DFT results

TaAg2 in Cmcm by PET-OMat-S (machine-learned potential) → bulk modulus 132 GPa